When Te at the Si position (Te_Si) in beta-MoSi₂ is calculated with DD-RSH-CAM (remark: a further charge may be stable; this method missed its lab check), the highest stable charge is 2 e and the lowest stable charge is 0.00 e.

When Ar at an interstitial site (Arᵢ) in C (space group Fd-3m) is calculated with DFT-HSE06 (remark: the carriers may be the host's own; a lower state may be missing; this method missed its lab check), the highest stable charge is 2 e and the lowest stable charge is 0.00 e.

We ran DFT-HSE06 on Sn on In's site in zinc-blende InSb (space group F-43m) (remark: this method missed its lab check) and found that its highest stable charge is 1 e and its lowest stable charge is 0.00 e.

We ran dielectric-dependent range-separated hybrid r²SCAN on N_Se in free-standing monolayer 2H-WSe₂ under 2% biaxial tensile strain and found that its highest stable charge is 1 e and its lowest stable charge is -1 e.